Within HSE06+D3(BJ), Ca2AsPS6 in R3 is found to have a calculated bandgap of 3.3 eV. Within HSE, orthorhombic Ir₂CuMg in Cmm2 is found to have a calculated bandgap of 0.0 eV. Within GGA-PBEsol, orthorhombic MgZnSSe in Pmm2 (+2% biaxial strain in (001), no Poisson relaxation) is found to have a calculated bandgap of 1.8 eV. Within GGA-PBEsol, tetragonal HZO (HfZrO₄) in P-4m2 ([001]–[110] shear strain: +1.5%) is found to have a calculated bandgap of 4.2 eV. tetragonal HfMoNb₂Ge₂ in I4mm was studied in WC+SOC, where its calculated bandgap equals 0.0 eV. rhombohedral MgHgS₂ in R-3m ((0001) in-plane biaxial strain of -0.5%) was studied in DD-RSH-CAM, where its calculated bandgap equals 2.9 eV. Within HSE, orthorhombic NiCuAl in Imm2 is found to have a calculated bandgap of 0.0 eV. Within HSE, monoclinic AuAlS₂ in P2/c (uniaxial [001] strain of +1.5%) is found to have a calculated bandgap of 1.4 eV. Within HSE, tetragonal CsRbCdZrO₄ in I-4 is found to have a calculated bandgap of 4.4 eV. Within HSE, BSiPN4 in R3 is found to have a calculated bandgap of 5.7 eV. Mn3ZnS2Te2 in Pm (+2.4% shear strain between [001] and [010]) was studied in HSE, where its calculated bandgap equals 2.2 eV. Within HSE, tetragonal BeCd₄Se₅ in I-4 (using the BeHg₄Se₅ cell parameters) is found to have a calculated bandgap of 1.9 eV. Within evGW0@r2SCAN, trigonal SnHgS₂ in P3m1 is found to have a calculated bandgap of 1.2 eV. Within r2SCAN0, monoclinic cesium hydrogen sulfide (CsHS) in P2₁/m is found to have a calculated bandgap of 5.2 eV. Within MS2, hexagonal hafnium disulphide (HfS₂) in P6₃mc is found to have a calculated bandgap of 1.3 eV. Experimentally, HfS2 (P-3m1) has a band gap of 1.96 eV. AlB2N3 in Imm2 (-1.5% uniaxial strain along [010]) was studied in HSEsol, where its calculated bandgap equals 4.3 eV.